Simulation summary

crystal; symmetry; system; method; formation energy [eV atom⁻¹]
Ni4Mn5F18; P321; -; HSE06; -2.70
Zr6B2S7; P-31m; -; PBE; -1.29
CsCuPdF6; C2/c; -; r2SCAN; -2.02
LiPrPb6; Fm-3m; -; r2SCAN; -0.31
Mg(OH)2·H2O; Cc; -; r2SCAN; -1.53
PaNbN2; R-3m; -; r2SCAN; -1.48
TlCuW2O8; P-1; -; r2SCAN; -1.75
strontium ferrate(VI) (SrFeO4); Pnma; -; r2SCAN+U; -1.67
SmHgIn6; P4/mmm; -; r2SCAN; -0.25
Ba2TeClF2; Cmmm; -; r2SCAN; -3.15
Y2ZrPt2; P4/mbm; -; r2SCAN; -1.02
LaPdIn4; Cmcm; -; r2SCAN; -0.64
Mg2Pd3Zn2Pb; P63/mmc; no spin; r2SCAN; -0.40
La2Ni2I; P-6m2; -; r2SCAN; -0.78
rubidium auride (RbAu); P4_2/nmc; -; r2SCAN; -0.30
VRu4Be3; Im-3m; -; LDA; -0.21